Relaxed structures from a DFT study of C substituting for Si at the coincidence interface of Pnma NiSi(010) with two sheets of graphene

They can include metastable forms and reference structures, such as a clean host or a free molecule. Learned potentials proposed many of the starting structures, and made any amorphous part.

A periodic cell (C85Ni65Si64), relaxed in r2SCAN+rVV10 with the first 58 atoms held:
214
Lattice="5.0979 5.5565 0 -10.1958 11.1131 0 0.3987 -1.5391 21.9629" pbc="T T T"
C 0.135 -0.316 16.065
C -0.919 0.656 16.063
C 1.834 1.535 16.065
C -0.594 2.065 16.065
C 0.781 2.507 16.068
C -3.021 2.595 16.069
C -1.647 3.036 16.068
C 3.533 3.387 16.069
C 1.106 3.917 16.067
C -1.322 4.446 16.077
C 2.48 4.359 16.07
C 0.053 4.889 16.073
C -3.749 4.976 16.093
C -2.375 5.417 16.093
C 2.805 5.77 16.07
C -4.802 5.947 16.101
C 0.378 6.3 16.075
C 1.752 6.742 16.068
C -2.049 6.828 16.102
C -0.675 7.27 16.094
C -4.477 7.357 16.11
C -3.103 7.799 16.105
C -6.905 7.886 16.104
C -5.531 8.328 16.111
C -0.35 8.68 16.095
C -7.959 8.858 16.09
C 1.024 9.122 16.084
C -2.778 9.209 16.11
C -5.206 9.739 16.106
C -1.403 9.651 16.106
C -3.831 10.181 16.111
C -7.634 10.268 16.077
C -6.26 10.71 16.086
C -1.078 11.061 16.106
C -8.687 11.239 16.065
C -3.506 11.59 16.111
C -2.132 12.033 16.112
C -5.935 12.12 16.08
C -4.56 12.562 16.097
C -6.988 13.09 16.068
C -4.235 13.972 16.084
C -5.289 14.943 16.072
Si -0.189 -0.457 19.531
Si -2.741 3.088 19.543
Si 2.358 3.109 19.535
Si -5.304 5.098 19.546
Si -0.199 5.089 19.543
Si -2.754 8.647 19.548
Si -7.851 8.66 19.534
Si -5.306 10.656 19.54
Ni 0.627 1.664 19.604
Ni -1.927 6.532 19.612
Ni 3.173 6.527 19.611
Ni -4.482 7.213 19.619
Ni 0.625 7.204 19.621
Ni -7.029 12.102 19.615
Ni -1.935 12.096 19.614
Ni -4.481 12.772 19.607
Si -0.617 1.013 0.846
Si -3.175 4.705 0.842
Si -5.728 6.562 0.844
Si -0.618 6.566 0.845
Si -8.269 10.262 0.846
Si -3.183 10.26 0.845
Si -5.72 12.122 0.842
Ni -2.299 2.515 0.88
Ni 0.256 3.206 0.879
Si 1.939 4.713 0.856
Ni -7.411 8.068 0.888
Ni -2.307 8.069 0.874
Ni -4.862 8.756 0.87
Ni 0.248 8.756 0.874
Ni -7.396 13.63 0.88
Ni -4.851 14.315 0.872
Si 1.208 1.92 2.518
Si -1.346 3.814 2.506
Ni -4.772 5.294 2.517
Ni 0.345 5.302 2.522
Ni -2.222 5.986 2.504
Ni 2.897 5.978 2.537
Si -3.92 7.475 2.514
Si 1.204 7.481 2.525
Si -6.458 9.35 2.53
Si -1.358 9.345 2.519
Ni -9.854 10.853 2.513
Ni -4.777 10.855 2.524
Ni -7.308 11.526 2.52
Ni -2.233 11.531 2.522
Si -3.922 13.046 2.538
Si -6.441 14.907 2.526
Ni -2.282 2.546 4.144
Si -0.592 1.02 4.179
Ni 0.264 3.203 4.157
Si -3.16 4.709 4.176
Si 1.958 4.698 4.203
Si -5.733 6.559 4.179
Si -0.637 6.569 4.169
Ni -7.419 8.081 4.173
Ni -2.327 8.061 4.159
Ni -4.869 8.743 4.186
Ni 0.246 8.751 4.171
Si -3.199 10.237 4.164
Si -8.291 10.279 4.205
Si -5.722 12.124 4.203
Ni -7.398 13.628 4.168
Ni -4.877 14.318 4.209
Ni 0.353 5.305 5.748
Si -1.305 3.815 5.823
Ni -4.772 5.263 5.815
Ni -2.222 5.966 5.839
Ni 2.939 6.018 5.755
Si 1.231 7.455 5.813
Si -1.369 9.307 5.836
Si -6.444 9.377 5.829
Ni -2.269 11.508 5.777
Si 1.206 1.977 5.873
Si 3.674 3.817 5.925
Si -3.922 7.46 5.869
Ni -9.875 10.865 5.866
Ni -4.776 10.862 5.888
Ni -7.324 11.563 5.858
Si -3.933 13.069 5.885
Si -0.705 1.057 7.437
Ni -2.332 2.603 7.402
Si -5.878 6.463 7.408
Ni -7.423 8.124 7.393
Ni 0.26 8.754 7.43
Ni 0.255 3.199 7.533
Si -0.509 6.523 7.455
Ni -2.304 8.004 7.488
Si -3.151 10.161 7.458
Ni -4.875 14.358 7.521
Ni 2.76 2.512 7.556
Si -3.196 4.778 7.6
Ni -4.868 8.672 7.589
Si -8.28 10.277 7.554
Si -5.743 12.145 7.551
C 1.639 3.667 8.947
Ni 0.211 -0.211 9.01
Ni -5.047 5.156 9.02
Ni 0.45 5.173 8.973
Si 3.462 4.117 9.125
Ni -2.039 6.105 9.096
Si -3.972 7.185 9.112
Si 1.302 7.304 9.101
Ni -4.593 10.912 9.073
Ni -7.34 11.529 9.117
Si -1.421 3.876 9.198
Si -6.447 9.5 9.167
Si -3.491 12.995 9.295
Si 1.138 1.902 9.419
Si -0.959 8.468 9.392
Ni -1.445 1.63 9.489
Ni -6.266 7.301 9.48
Si -2.2 10.775 9.585
Ni -5.657 13.254 9.563
C 0.162 -0.367 12.691
C 0.487 1.042 12.703
C 1.861 1.485 12.7
C -1.942 1.573 12.684
C -0.565 2.015 12.695
C 2.184 2.896 12.691
C 3.559 3.339 12.679
C -0.242 3.425 12.705
C 1.132 3.867 12.695
C -2.669 3.954 12.721
C -1.294 4.396 12.715
C 3.885 4.748 12.683
C -3.721 4.926 12.739
C 1.457 5.277 12.691
C 2.832 5.718 12.682
C -0.97 5.806 12.722
C 0.405 6.249 12.71
C -3.397 6.335 12.749
C -2.022 6.777 12.743
C 0.729 7.659 12.724
C -6.876 7.837 12.747
C 2.103 8.102 12.709
C -0.323 8.63 12.748
C -6.552 9.246 12.733
C -5.177 9.688 12.74
C -8.98 9.775 12.699
C -7.605 10.217 12.711
C -4.853 11.098 12.73
C -7.282 11.626 12.7
C -5.907 12.068 12.698
C -3.154 12.95 12.739
C -5.582 13.479 12.68
C -4.206 13.922 12.705
C -5.823 6.864 12.76
C -4.448 7.307 12.758
C -1.698 8.187 12.757
C -4.124 8.716 12.755
C -2.751 9.158 12.766
C 0.002 10.04 12.753
C -2.426 10.569 12.765
C -1.05 11.012 12.769
C -3.479 11.542 12.753
Si 1.613 0.402 21.148
Si -0.928 2.234 21.149
Si -3.487 5.946 21.146
Si -0.938 7.795 21.149
Ni -4.38 9.324 21.148
Si -3.488 11.509 21.145
Si -6.033 13.358 21.15
Ni -4.375 3.764 21.151
Ni 0.731 3.765 21.159
Ni -1.822 4.422 21.157
Ni 3.284 4.427 21.159
Si 1.619 5.946 21.153
Si -6.044 7.796 21.152
Ni -9.469 9.329 21.152
Ni -6.924 9.983 21.158
Ni -1.829 9.98 21.16

A periodic cell (C84Ni65Si65), relaxed in r2SCAN+rVV10 with the first 58 atoms held:
214
Lattice="5.0979 5.5565 0 -10.1958 11.1131 0 0.3987 -1.5391 21.9629" pbc="T T T"
C 0.135 -0.316 16.065
C -0.919 0.656 16.063
C 1.834 1.535 16.065
C -0.594 2.065 16.065
C 0.781 2.507 16.068
C -3.021 2.595 16.069
C -1.647 3.036 16.068
C 3.533 3.387 16.069
C 1.106 3.917 16.067
C -1.322 4.446 16.077
C 2.48 4.359 16.07
C 0.053 4.889 16.073
C -3.749 4.976 16.093
C -2.375 5.417 16.093
C 2.805 5.77 16.07
C -4.802 5.947 16.101
C 0.378 6.3 16.075
C 1.752 6.742 16.068
C -2.049 6.828 16.102
C -0.675 7.27 16.094
C -4.477 7.357 16.11
C -3.103 7.799 16.105
C -6.905 7.886 16.104
C -5.531 8.328 16.111
C -0.35 8.68 16.095
C -7.959 8.858 16.09
C 1.024 9.122 16.084
C -2.778 9.209 16.11
C -5.206 9.739 16.106
C -1.403 9.651 16.106
C -3.831 10.181 16.111
C -7.634 10.268 16.077
C -6.26 10.71 16.086
C -1.078 11.061 16.106
C -8.687 11.239 16.065
C -3.506 11.59 16.111
C -2.132 12.033 16.112
C -5.935 12.12 16.08
C -4.56 12.562 16.097
C -6.988 13.09 16.068
C -4.235 13.972 16.084
C -5.289 14.943 16.072
Si -0.189 -0.457 19.531
Si -2.741 3.088 19.543
Si 2.358 3.109 19.535
Si -5.304 5.098 19.546
Si -0.199 5.089 19.543
Si -2.754 8.647 19.548
Si -7.851 8.66 19.534
Si -5.306 10.656 19.54
Ni 0.627 1.664 19.604
Ni -1.927 6.532 19.612
Ni 3.173 6.527 19.611
Ni -4.482 7.213 19.619
Ni 0.625 7.204 19.621
Ni -7.029 12.102 19.615
Ni -1.935 12.096 19.614
Ni -4.481 12.772 19.607
Si -3.166 4.697 0.843
Si -5.724 6.564 0.838
Si -0.615 6.559 0.848
Si -3.175 10.257 0.84
Si -5.725 12.129 0.84
Si -0.612 1.01 0.854
Ni -2.296 2.51 0.881
Ni 0.252 3.204 0.883
Si 1.932 4.711 0.852
Ni -7.406 8.073 0.878
Ni -2.302 8.064 0.87
Ni -4.856 8.756 0.87
Ni 0.251 8.751 0.874
Si -8.277 10.273 0.85
Ni -7.403 13.633 0.881
Ni -4.854 14.321 0.877
Si 1.199 1.933 2.536
Si -1.343 3.79 2.53
Ni -4.766 5.288 2.508
Ni 0.342 5.296 2.533
Ni -2.214 5.971 2.513
Ni 2.892 5.978 2.53
Si -3.906 7.466 2.506
Si 1.204 7.478 2.523
Si -1.356 9.341 2.514
Si -6.456 9.361 2.513
Ni -9.863 10.864 2.539
Ni -4.77 10.859 2.512
Ni -7.315 11.542 2.523
Ni -2.224 11.529 2.511
Si -3.912 13.042 2.52
Si -6.453 14.91 2.531
Ni -7.407 8.08 4.149
Si -0.615 1.015 4.215
Ni -2.296 2.518 4.183
Ni 0.258 3.204 4.198
Si -3.168 4.706 4.18
Si 1.948 4.713 4.208
Si -5.724 6.554 4.168
Si -0.626 6.568 4.181
Ni -2.318 8.061 4.165
Ni -4.86 8.743 4.16
Ni 0.244 8.754 4.166
Si -3.185 10.238 4.156
Si -8.268 10.278 4.194
Si -5.716 12.139 4.18
Ni -7.406 13.643 4.197
Ni -4.857 14.326 4.179
Si -1.33 3.821 5.84
Ni -4.775 5.266 5.827
Ni 0.346 5.308 5.823
Ni -2.232 5.98 5.838
Si 1.22 7.514 5.849
Si -1.363 9.312 5.849
Si -6.425 9.376 5.8
Ni -4.765 10.874 5.846
Ni -2.249 11.514 5.77
Ni -7.302 11.571 5.836
Si 1.205 1.974 5.93
Si 3.755 3.768 5.903
Ni 2.871 5.977 5.896
Si -3.938 7.47 5.855
Ni -9.864 10.866 5.859
Si -3.899 13.068 5.855
Si -5.882 6.464 7.427
Ni -7.396 8.141 7.391
Si -3.184 10.197 7.45
Si -0.691 0.988 7.515
Ni -2.299 2.626 7.466
Si -0.608 6.609 7.457
Ni -2.365 8.047 7.475
Ni 0.271 8.762 7.492
Si -8.2 10.284 7.505
Si -5.698 12.171 7.523
Ni -4.801 14.35 7.51
Ni 2.78 2.557 7.608
Ni 0.235 3.215 7.594
Si -3.218 4.822 7.624
Si 1.891 4.791 7.639
Ni -4.887 8.688 7.561
Ni 0.44 -0.244 9.029
Si 3.708 4.171 9.071
Ni -5.082 5.154 9.054
Ni 0.322 5.418 9.066
Ni -2.117 6.197 9.149
Si 1.442 7.353 9.146
Ni -4.623 10.933 9.084
Ni -7.26 11.535 9.102
Si -1.419 4.014 9.193
Si -4.054 7.238 9.153
Si -6.426 9.484 9.227
Si 1.181 1.855 9.261
Si -3.507 13.004 9.266
Si -0.993 8.421 9.42
Ni -1.141 1.865 9.546
Ni -6.322 7.283 9.518
Si -2.249 10.759 9.594
Ni -5.656 13.286 9.576
C 0.159 -0.37 12.69
C 0.483 1.038 12.695
C 1.857 1.481 12.694
C -1.946 1.569 12.687
C -0.57 2.011 12.687
C 2.18 2.892 12.684
C 3.555 3.335 12.68
C -0.246 3.423 12.703
C 1.128 3.864 12.69
C -2.674 3.951 12.73
C -1.298 4.393 12.723
C 3.881 4.745 12.684
C 1.453 5.274 12.691
C 2.828 5.715 12.684
C -0.974 5.803 12.733
C 0.4 6.246 12.716
C 0.725 7.655 12.733
C 2.099 8.098 12.718
C -6.556 9.243 12.742
C -5.181 9.685 12.75
C -8.984 9.772 12.702
C -7.609 10.214 12.716
C -4.857 11.095 12.738
C -7.286 11.623 12.701
C -5.911 12.065 12.703
C -3.158 12.947 12.748
C -5.586 13.476 12.683
C -4.21 13.919 12.711
C -3.725 4.922 12.751
C -3.401 6.332 12.763
C -2.026 6.774 12.757
C -5.827 6.861 12.772
C -4.452 7.303 12.771
C -6.88 7.833 12.757
C -1.703 8.184 12.769
C -0.327 8.627 12.759
C -4.128 8.713 12.767
C -2.755 9.155 12.778
C -0.002 10.037 12.764
C -2.43 10.566 12.777
C -1.054 11.008 12.781
C -3.483 11.539 12.763
Si 1.61 0.403 21.149
Si -0.928 2.232 21.148
Si -3.484 5.944 21.144
Si -6.042 7.802 21.148
Si -0.936 7.795 21.147
Si -3.49 11.512 21.147
Si -6.032 13.358 21.15
Ni -4.372 3.763 21.153
Ni 0.73 3.763 21.156
Ni -1.819 4.419 21.159
Ni 3.285 4.427 21.163
Si 1.619 5.943 21.151
Ni -9.47 9.33 21.154
Ni -4.379 9.327 21.153
Ni -6.925 9.986 21.156
Ni -1.828 9.982 21.157

A periodic cell (C85Ni65Si64), relaxed in r2SCAN+rVV10 with the first 58 atoms held:
214
Lattice="5.0979 5.5565 0 -10.1958 11.1131 0 0.3987 -1.5391 21.9629" pbc="T T T"
C 0.135 -0.316 16.065
C -0.919 0.656 16.063
C 1.834 1.535 16.065
C -0.594 2.065 16.065
C 0.781 2.507 16.068
C -3.021 2.595 16.069
C -1.647 3.036 16.068
C 3.533 3.387 16.069
C 1.106 3.917 16.067
C -1.322 4.446 16.077
C 2.48 4.359 16.07
C 0.053 4.889 16.073
C -3.749 4.976 16.093
C -2.375 5.417 16.093
C 2.805 5.77 16.07
C -4.802 5.947 16.101
C 0.378 6.3 16.075
C 1.752 6.742 16.068
C -2.049 6.828 16.102
C -0.675 7.27 16.094
C -4.477 7.357 16.11
C -3.103 7.799 16.105
C -6.905 7.886 16.104
C -5.531 8.328 16.111
C -0.35 8.68 16.095
C -7.959 8.858 16.09
C 1.024 9.122 16.084
C -2.778 9.209 16.11
C -5.206 9.739 16.106
C -1.403 9.651 16.106
C -3.831 10.181 16.111
C -7.634 10.268 16.077
C -6.26 10.71 16.086
C -1.078 11.061 16.106
C -8.687 11.239 16.065
C -3.506 11.59 16.111
C -2.132 12.033 16.112
C -5.935 12.12 16.08
C -4.56 12.562 16.097
C -6.988 13.09 16.068
C -4.235 13.972 16.084
C -5.289 14.943 16.072
Si -0.189 -0.457 19.531
Si -2.741 3.088 19.543
Si 2.358 3.109 19.535
Si -5.304 5.098 19.546
Si -0.199 5.089 19.543
Si -2.754 8.647 19.548
Si -7.851 8.66 19.534
Si -5.306 10.656 19.54
Ni 0.627 1.664 19.604
Ni -1.927 6.532 19.612
Ni 3.173 6.527 19.611
Ni -4.482 7.213 19.619
Ni 0.625 7.204 19.621
Ni -7.029 12.102 19.615
Ni -1.935 12.096 19.614
Ni -4.481 12.772 19.607
Si -5.726 6.563 0.84
Si -3.175 10.255 0.84
Si -5.732 12.133 0.843
Si -0.615 1.008 0.863
Ni -2.299 2.507 0.885
Ni 0.248 3.204 0.886
Si -3.165 4.695 0.851
Si 1.927 4.715 0.859
Si -0.618 6.552 0.855
Ni -7.408 8.076 0.878
Ni -2.302 8.062 0.874
Ni 0.252 8.747 0.878
Ni -4.857 8.755 0.872
Si -8.279 10.279 0.856
Ni -7.408 13.636 0.884
Ni -4.857 14.324 0.88
Si 1.193 1.944 2.549
Si -1.348 3.778 2.543
Ni -4.766 5.285 2.514
Ni 0.333 5.289 2.544
Ni -2.215 5.963 2.528
Ni 2.886 5.977 2.546
Si -3.908 7.461 2.506
Si 1.202 7.475 2.531
Si -1.357 9.341 2.516
Si -6.46 9.364 2.513
Ni -4.772 10.861 2.509
Ni -7.321 11.548 2.536
Ni -2.226 11.53 2.51
Si -3.913 13.045 2.52
Si -6.457 14.908 2.538
Ni -9.868 10.866 2.551
Si -0.627 1.015 4.218
Ni -2.303 2.517 4.215
Ni 0.241 3.2 4.23
Si -3.165 4.692 4.192
Si 1.93 4.704 4.211
Si -5.73 6.557 4.166
Si -0.626 6.56 4.195
Ni -7.41 8.084 4.153
Ni -2.323 8.055 4.16
Ni -4.862 8.745 4.154
Ni 0.24 8.748 4.171
Si -3.188 10.243 4.155
Si -8.271 10.279 4.203
Si -5.712 12.143 4.181
Ni -7.402 13.647 4.218
Ni -4.861 14.327 4.186
Ni -4.781 5.267 5.82
Ni -2.233 5.961 5.845
Si -3.938 7.466 5.848
Si -1.386 9.322 5.827
Si -6.414 9.371 5.801
Ni -4.762 10.877 5.845
Ni -2.255 11.522 5.779
Ni -7.293 11.575 5.844
Si 1.211 1.972 5.912
Si -1.33 3.769 5.936
Si 3.754 3.757 5.937
Ni 0.338 5.287 5.853
Ni 2.847 5.973 5.881
Si 1.203 7.514 5.867
Ni -9.882 10.867 5.86
Si -3.905 13.079 5.864
Si -5.869 6.476 7.423
Ni -7.396 8.137 7.396
Si -0.708 1.028 7.486
Si -0.616 6.598 7.467
Ni -2.369 8.042 7.463
Ni 0.209 8.788 7.461
Si -8.225 10.244 7.456
Si -3.17 10.2 7.459
Si -5.653 12.151 7.54
Ni -2.331 2.604 7.612
Si 1.91 4.699 7.597
Si -3.224 4.797 7.609
Ni -4.878 8.696 7.565
Ni -4.819 14.354 7.561
Ni 2.793 2.53 7.688
Ni 0.358 3.022 7.81
C 1.362 1.618 8.729
Ni 0.473 -0.038 8.971
Ni -5.021 5.208 9.039
Ni 0.35 5.351 9.039
Ni -7.359 11.608 9.011
Si -1.376 3.984 9.139
Ni 2.864 6.074 9.065
Ni -2.122 6.163 9.126
Ni -4.593 10.904 9.099
Si 3.818 4.08 9.21
Si -4.014 7.279 9.162
Si 1.076 7.479 9.224
Si -6.447 9.526 9.188
Si -3.452 12.974 9.299
Si -1.129 8.536 9.416
Ni -6.284 7.322 9.512
Si -2.192 10.779 9.595
Ni -5.589 13.189 9.617
C 0.178 -0.38 12.643
C 0.502 1.03 12.636
C 1.877 1.472 12.64
C -0.551 2.001 12.645
C 2.2 2.882 12.639
C 3.574 3.326 12.641
C 1.148 3.853 12.649
C 3.9 4.735 12.647
C -5.566 13.466 12.648
C -1.926 1.559 12.658
C -0.227 3.411 12.66
C -2.654 3.94 12.705
C -1.279 4.383 12.692
C -3.706 4.912 12.735
C 1.472 5.263 12.661
C 2.847 5.706 12.651
C -0.955 5.792 12.711
C 0.42 6.234 12.696
C -2.007 6.763 12.742
C 0.744 7.644 12.715
C -6.86 7.823 12.747
C 2.119 8.087 12.692
C -0.307 8.616 12.749
C -6.536 9.233 12.726
C -5.161 9.675 12.738
C -8.964 9.762 12.668
C -7.589 10.204 12.685
C -4.837 11.085 12.721
C -7.267 11.613 12.66
C -5.891 12.055 12.671
C -3.138 12.937 12.735
C -4.189 13.909 12.686
C -3.381 6.321 12.75
C -5.807 6.851 12.767
C -4.433 7.293 12.765
C -1.683 8.173 12.76
C -4.109 8.703 12.761
C -2.735 9.144 12.773
C 0.017 10.026 12.754
C -2.41 10.555 12.771
C -1.034 10.998 12.774
C -3.464 11.528 12.752
Si -3.484 5.943 21.145
Si -6.043 7.803 21.149
Si -0.935 7.794 21.149
Si -3.491 11.513 21.148
Si 1.608 0.404 21.151
Si -0.929 2.23 21.15
Ni -4.371 3.762 21.157
Ni 0.729 3.762 21.158
Ni -1.82 4.416 21.163
Ni 3.284 4.426 21.166
Si 1.618 5.942 21.152
Ni -9.472 9.332 21.16
Ni -4.381 9.328 21.159
Ni -6.927 9.987 21.155
Ni -1.829 9.981 21.157
Si -6.034 13.359 21.152

A periodic cell (C85Ni65Si64), relaxed in r2SCAN+rVV10 with the first 58 atoms held:
214
Lattice="5.0979 5.5565 0 -10.1958 11.1131 0 0.3987 -1.5391 21.9629" pbc="T T T"
C 0.135 -0.316 16.065
C -0.919 0.656 16.063
C 1.834 1.535 16.065
C -0.594 2.065 16.065
C 0.781 2.507 16.068
C -3.021 2.595 16.069
C -1.647 3.036 16.068
C 3.533 3.387 16.069
C 1.106 3.917 16.067
C -1.322 4.446 16.077
C 2.48 4.359 16.07
C 0.053 4.889 16.073
C -3.749 4.976 16.093
C -2.375 5.417 16.093
C 2.805 5.77 16.07
C -4.802 5.947 16.101
C 0.378 6.3 16.075
C 1.752 6.742 16.068
C -2.049 6.828 16.102
C -0.675 7.27 16.094
C -4.477 7.357 16.11
C -3.103 7.799 16.105
C -6.905 7.886 16.104
C -5.531 8.328 16.111
C -0.35 8.68 16.095
C -7.959 8.858 16.09
C 1.024 9.122 16.084
C -2.778 9.209 16.11
C -5.206 9.739 16.106
C -1.403 9.651 16.106
C -3.831 10.181 16.111
C -7.634 10.268 16.077
C -6.26 10.71 16.086
C -1.078 11.061 16.106
C -8.687 11.239 16.065
C -3.506 11.59 16.111
C -2.132 12.033 16.112
C -5.935 12.12 16.08
C -4.56 12.562 16.097
C -6.988 13.09 16.068
C -4.235 13.972 16.084
C -5.289 14.943 16.072
Si -0.189 -0.457 19.531
Si -2.741 3.088 19.543
Si 2.358 3.109 19.535
Si -5.304 5.098 19.546
Si -0.199 5.089 19.543
Si -2.754 8.647 19.548
Si -7.851 8.66 19.534
Si -5.306 10.656 19.54
Ni 0.627 1.664 19.604
Ni -1.927 6.532 19.612
Ni 3.173 6.527 19.611
Ni -4.482 7.213 19.619
Ni 0.625 7.204 19.621
Ni -7.029 12.102 19.615
Ni -1.935 12.096 19.614
Ni -4.481 12.772 19.607
Si -3.162 4.693 0.848
Si -5.728 6.565 0.837
Si -3.178 10.253 0.837
Si -5.733 12.134 0.842
Si -0.612 1.009 0.86
Ni -2.296 2.507 0.879
Ni 0.252 3.204 0.888
Si 1.93 4.717 0.861
Si -0.614 6.548 0.858
Ni -7.41 8.078 0.876
Ni -2.3 8.059 0.871
Ni 0.254 8.745 0.878
Ni -4.858 8.755 0.87
Si -8.279 10.281 0.855
Ni -7.407 13.637 0.887
Ni -4.857 14.325 0.878
Si -1.339 3.776 2.538
Ni -4.769 5.284 2.509
Ni -2.213 5.961 2.525
Ni 2.895 5.977 2.546
Si -3.908 7.46 2.5
Si 1.207 7.471 2.529
Si -1.357 9.341 2.508
Si -6.465 9.369 2.512
Ni -9.865 10.869 2.546
Ni -4.775 10.864 2.509
Ni -7.322 11.55 2.537
Ni -2.228 11.531 2.503
Si -3.914 13.046 2.517
Si -6.456 14.91 2.539
Si 1.194 1.944 2.554
Ni 0.341 5.287 2.551
Ni -2.322 8.055 4.148
Ni -4.866 8.748 4.146
Si -3.186 10.238 4.143
Si -0.615 1.004 4.237
Ni -2.296 2.506 4.201
Ni 0.254 3.197 4.232
Si -3.172 4.682 4.169
Si 1.946 4.717 4.228
Si -5.737 6.567 4.152
Si -0.619 6.567 4.188
Ni -7.414 8.09 4.152
Ni 0.239 8.741 4.171
Si -8.277 10.295 4.216
Si -5.718 12.146 4.181
Ni -7.404 13.652 4.223
Ni -4.855 14.334 4.178
Ni -4.792 5.263 5.788
Ni 0.329 5.29 5.835
Ni -2.247 5.963 5.811
Si -3.945 7.468 5.835
Si -1.394 9.316 5.827
Si -6.421 9.38 5.802
Ni -4.758 10.869 5.824
Ni -2.253 11.516 5.765
Si -1.375 3.763 5.888
Si 3.794 3.773 5.911
Ni 2.88 5.98 5.922
Si 1.267 7.537 5.887
Ni -9.869 10.887 5.912
Ni -7.298 11.576 5.863
Si -3.896 13.075 5.855
Si 1.191 1.965 5.952
Si -5.866 6.469 7.406
Si -0.615 6.662 7.379
Ni -7.381 8.138 7.391
Si -3.18 10.205 7.448
Si 1.9 4.648 7.54
Ni -2.384 8.036 7.479
Ni 0.226 8.793 7.455
Si -8.208 10.274 7.527
Si -5.638 12.135 7.525
Ni -4.783 14.329 7.538
Si -0.673 1.037 7.63
Ni 2.848 2.516 7.573
Ni 0.169 3.19 7.639
Si -3.248 4.8 7.557
Ni -4.87 8.681 7.556
Ni -2.268 2.744 7.805
C -1.344 4.224 8.678
Ni 0.191 5.244 8.9
Ni -5.018 5.193 9.017
Ni -2.1 6.003 9.008
Ni 2.756 6.029 9.022
Ni 0.436 -0.268 9.068
Ni -4.579 10.925 9.113
Ni -7.215 11.515 9.092
Si 1.251 1.826 9.171
Si 3.701 4.027 9.155
Si -3.969 7.232 9.152
Si 0.993 7.403 9.229
Si -6.386 9.473 9.222
Si -3.438 13.003 9.294
Si -1.128 8.562 9.414
Ni -6.258 7.286 9.509
Si -2.196 10.775 9.586
Ni -5.583 13.213 9.605
C 0.212 -0.323 12.671
C 0.536 1.087 12.667
C 1.911 1.529 12.676
C -1.892 1.616 12.662
C -0.517 2.058 12.659
C -2.944 2.588 12.682
C 2.234 2.939 12.667
C 3.609 3.383 12.671
C -0.193 3.468 12.66
C 1.182 3.911 12.661
C -2.62 3.997 12.688
C -1.245 4.439 12.675
C 3.934 4.792 12.668
C -3.672 4.969 12.721
C 1.506 5.321 12.667
C -0.921 5.849 12.695
C 2.881 5.763 12.662
C 0.454 6.291 12.689
C -3.347 6.378 12.741
C -1.973 6.82 12.73
C 0.779 7.702 12.706
C -0.273 8.673 12.74
C -6.503 9.29 12.74
C -5.128 9.731 12.749
C -8.931 9.818 12.693
C 0.051 10.083 12.745
C -7.556 10.261 12.709
C -4.804 11.141 12.738
C -7.233 11.67 12.692
C -5.857 12.111 12.698
C -3.105 12.993 12.749
C -5.532 13.523 12.679
C -4.156 13.966 12.709
C -5.774 6.908 12.767
C -4.399 7.35 12.762
C -6.827 7.88 12.757
C -1.649 8.23 12.754
C -4.075 8.759 12.764
C -2.701 9.201 12.773
C -2.377 10.612 12.774
C -1 11.055 12.772
C -3.43 11.585 12.763
Si -0.926 2.231 21.148
Si -3.484 5.942 21.144
Si -6.044 7.804 21.148
Si -0.933 7.793 21.149
Si -3.491 11.513 21.148
Si 1.609 0.405 21.152
Ni -4.371 3.761 21.158
Ni 0.731 3.762 21.158
Ni -1.819 4.416 21.162
Ni 3.285 4.426 21.163
Si 1.618 5.94 21.15
Ni -9.471 9.331 21.159
Ni -4.381 9.328 21.158
Ni -6.927 9.988 21.155
Ni -1.83 9.981 21.155
Si -6.034 13.359 21.152
